Q: What does PBEsol ΔSCF on r²SCAN+rVV10 geometries give for an F atom (in F5Mo; bonded to Mo, and to Zn of the surface; F-Mo 2.09 Å, F-surface Zn 1.94 Å) of reacted MoF6 (split into F5MoO (with O from the slab, on Zn) and F (on Zn)) on bare (10-10) facet of hexagonal wurtzite ZnO (adsorbed at an areal density of 0.75/nm²) (remark: its lab check passed, but had no case like this; other products may be lower)?
A: The core-level F 1s binding energy (from the vacuum level of the adsorbate-free surface, calibrated to one measured line) is 689.65 eV.

Q: What does HSE06 ΔSCF on r²SCAN+rVV10 geometries give for a surface F atom (bonded to Hf; 0.5 Å below the adsorbate-free surface's top heavy atom) beside intact adsorbed ZnEt2 on HfO2(-111) (monoclinic, fluorinated, F coverage 18.3 nm⁻²) (adsorbed at an areal density of 0.76/nm²) (remark: its lab check passed, but had no case like this; the surface is metastable, as it has a lower form; a bond of the surface opens)?
A: The core-level F 1s binding energy (from the vacuum level of the adsorbate-free surface, calibrated to one measured line) is 691.10 eV.

Task: estimate the HSE06 ΔSCF on r²SCAN+rVV10 geometries result for an F atom (bonded to Si of the surface) of reacted XeF2 (split into Xe (with no bond to the surface), F (on Ge) and F (on Si)) on Si0.5Ge0.5(100) surface with OH bound to the Si atom and H to the Ge atom of each dimer, on alternating sides of the row (adsorbed at an areal density of 0.82/nm²) (remark: its lab check passed, but had no case like this; one random arrangement of the alloy; other products may be lower).
Answer: core-level F 1s binding energy (from the vacuum level of the adsorbate-free surface, calibrated to one measured line) 690.20 eV

Q: What does PBEsol ΔSCF on r²SCAN+rVV10 geometries give for an F atom (in C5HCuF6O2; bonded to C; one of 6 alike) of the adsorbed product of the step O-H* + Cu(hfac)2 → O-Cu(hfac)* + Hhfac on α-cristobalite SiO2(101) with 4.9 single silanols per nm² (coverage 0.61 per nm²) (remark: its lab check passed, but had no case like this; the product may have lower forms)?
A: The core-level F 1s binding energy (from the vacuum level of the adsorbate-free surface, calibrated to one measured line) is 694.10 eV.

Task: estimate the PBEsol ΔSCF on r²SCAN+rVV10 geometries result for a surface F atom (bonded to B of the adsorbate; 1.1 Å above the adsorbate-free surface's top heavy atom) beside reacted BCl3 (split into BCl2F (with F from the slab, with no bond to the surface) and Cl (on Al)) on AlN(10-10), with one F on each top Al and one H on each top N (adsorbed at an areal density of 1.08/nm²) (remark: its lab check passed, but had no case like this; other products may be lower).
Answer: core-level F 1s binding energy (from the vacuum level of the adsorbate-free surface, calibrated to one measured line) 693.23 eV

Task: estimate the PBEsol ΔSCF on r²SCAN+rVV10 geometries result for an F atom (bonded to Xe, and to Zr of the surface) of intact adsorbed XeF2 on hydroxylated monoclinic ZrO2(-111) surface (4.5 bridging OH/nm²) (adsorbed at an areal density of 0.75/nm²) (remark: its lab check passed, but had no case like this; at best metastable, as a reacted form is lower; less sure, as electrons probably drifted into a level that the hole pulls down).
Answer: core-level F 1s binding energy (from the vacuum level of the adsorbate-free surface, calibrated to one measured line) 689.93 eV

Task: estimate the r²SCAN ΔSCF on r²SCAN+rVV10 geometries result for an F atom (in F5Mo; bonded to Mo, and to In of the surface; F-Mo 2.07 Å, F-surface In 2.17 Å) of reacted MoF6 (split into F5MoO (with O from the slab, on In) and F (on In)) on bare (111) surface of cubic bixbyite In2O3 (adsorbed at an areal density of 0.56/nm²) (remark: its lab check passed, but had no case like this; other products may be lower).
Answer: core-level F 1s binding energy (from the vacuum level of the adsorbate-free surface, calibrated to one measured line) 690.17 eV

Q: What does HSE06 ΔSCF on r²SCAN+rVV10 geometries give for an F atom (bonded to C, and to Mg of the surface; F-C 1.52 Å, F-surface Mg 2.08 Å) of intact adsorbed hexafluorobutadiene on bare MgO(100) surface (adsorbed at an areal density of 0.71/nm²) (remark: its lab check passed, but had no case like this; at best metastable, as a reacted form is lower)?
A: The core-level F 1s binding energy (from the vacuum level of the adsorbate-free surface, calibrated to one measured line) is 690.11 eV.

Q: What does r²SCAN ΔSCF on r²SCAN+rVV10 geometries give for an F atom (bonded to Ti, and to Ru of the surface; F-Ti 1.91 Å, F-surface Ru 2.13 Å) of intact adsorbed TiF4 on bare Ru(0001) (coverage 0.99 per nm²) (remark: its lab check passed, but had no case like this)?
A: The core-level F 1s binding energy (from the Fermi level, calibrated to one measured line) is 684.11 eV.

Q: What does PBEsol ΔSCF on r²SCAN+rVV10 geometries give for an F atom (bonded to W, and to Co of the surface; F-W 1.99 Å, F-surface Co 2.09 Å; one of 2 alike) of intact adsorbed WF6 on uncovered (0001) face of cobalt (adsorbed at an areal density of 1.19/nm²) (remark: its lab check passed, but had no case like this; partly dissociated, with a bond stretched by over 18%)?
A: The core-level F 1s binding energy (from the Fermi level, calibrated to one measured line) is 684.11 eV.

Task: estimate the r²SCAN ΔSCF on r²SCAN+rVV10 geometries result for an F atom (bonded to 3 Ta of the surface; one of 2 alike) of reacted WF6 (split into F4W (on Ta) and 2 × F (on Ta)) on uncovered (110) face of tantalum (adsorbed at an areal density of 0.81/nm²) (remark: its lab check passed, but had no case like this; other products may be lower).
Answer: core-level F 1s binding energy (from the Fermi level, calibrated to one measured line) 685.41 eV

Task: estimate the PBEsol ΔSCF on r²SCAN+rVV10 geometries result for an F atom (in C2F3O2; bonded to C; one of 3 alike) of reacted CF3COOH (split into C2F3O2 (on Cu) and H (on O)) on bare Cu2O(111) (coverage 0.81 per nm²) (remark: its lab check passed, but had no case like this; another termination may be more stable; the surface is metastable, as it has a lower form; includes a rearrangement of the slab; other products may be lower; less sure, as electrons probably drifted into a level that the hole pulls down).
Answer: core-level F 1s binding energy (from the vacuum level of the adsorbate-free surface, calibrated to one measured line) 692.81 eV

Q: What does r²SCAN ΔSCF on r²SCAN+rVV10 geometries give for an F atom (bonded to Pt of the surface; one of 2 alike) of reacted XeF2 (split into Xe (on Pt) and 2 × F (on Pt)) on uncovered (111) face of platinum (adsorbed at an areal density of 0.94/nm²) (remark: its lab check passed, but had no case like this; other products may be lower)?
A: The core-level F 1s binding energy (from the Fermi level, calibrated to one measured line) is 681.40 eV.

Q: What does r²SCAN ΔSCF give for an added F atom (bonded to 1 Ti at 2.12 Å and 2 Zr at 2.14 to 2.25 Å; 2.1 Å into the orthorhombic Hf0.5Zr0.5O2 from the electrode's outer plane that the polarization points away from) at interstitial F (2.1 Å into the orthorhombic Hf0.5Zr0.5O2 from the electrode's outer plane that the polarization points away from) in a stack of orthorhombic-phase Hf0.5Zr0.5O2 with TiN(111) top and bottom electrodes and 5.6 O atoms added per nm² (remark: atoms' shifts narrowly missed their lab check; one small model of the interface; the oxide has a head-to-head domain wall; the oxide's binding energies are probably too high)?
A: The core-level F 1s binding energy (from the Fermi level, calibrated to one measured line) is 685.95 eV.

Q: What does PBEsol ΔSCF on r²SCAN+rVV10 geometries give for an F atom (bonded to Mo; F-Mo 1.85 Å) of intact adsorbed MoF6 on uncovered (111) face of aluminum (adsorbed at an areal density of 0.91/nm²) (remark: its lab check passed, but had no case like this; at best metastable, as a reacted form is lower)?
A: The core-level F 1s binding energy (from the Fermi level, calibrated to one measured line) is 684.11 eV.

Q: What does HSE06 ΔSCF on r²SCAN+rVV10 geometries give for an F atom (in F5W; bonded to W; accepting an H bond from O; one of 4 alike) of the adsorbed product of the step O-H* + WF6 → O-WF5* + HF on (010) β-Ga2O3 hydroxylated to 5.8 bridging and 5.8 terminal OH/nm² (adsorbed at an areal density of 0.73/nm²) (remark: its lab check passed, but had no case like this; the product may have lower forms)?
A: The core-level F 1s binding energy (from the vacuum level of the adsorbate-free surface, calibrated to one measured line) is 691.08 eV.

Q: What does HSE06 ΔSCF on r²SCAN+rVV10 geometries give for an F atom (bonded to Ta; F-Ta 1.88 Å; one of 4 alike) of intact adsorbed TaF5 on Si(111), with one H on each top Si atom (coverage 0.87 per nm²) (remark: its lab check passed, but had no case like this)?
A: The core-level F 1s binding energy (from the vacuum level of the adsorbate-free surface, calibrated to one measured line) is 690.51 eV.

Q: What does r²SCAN ΔSCF on r²SCAN+rVV10 geometries give for an F atom (bonded to Si of the surface; F-surface Si 1.57 Å) of reacted MoF6 (split into F3Mo (on N) and 3 × F (on Si)) on beta-Si3N4 (0001) (clean surface) (adsorbed at an areal density of 0.67/nm²) (remark: its lab check passed, but had no case like this; the surface is metastable, as it has a lower form; other products may be lower)?
A: The core-level F 1s binding energy (from the vacuum level of the adsorbate-free surface, calibrated to one measured line) is 691.65 eV.

Q: What does r²SCAN ΔSCF on HSE06 geometries give for an added F atom (bonded to 2 Si at 1.78 to 1.81 Å with an angle of 157°; at the Si0.75Ge0.25/SiO2 interface at the channel's upper face) at an O vacancy with added F (charge +1; at the Si0.75Ge0.25/SiO2 interface at the channel's upper face) in a stack of HfO2/SiO2 on Si0.75Ge0.25(001) strained to Si (remark: atoms' shifts narrowly missed their lab check; one small model of the interface; the alloy is an ordered stand-in; a final state kept from drawing electrons into an empty level)?
A: The core-level F 1s binding energy (from the valence band maximum of Si0.75Ge0.25, calibrated to one measured line) is 688.04 eV.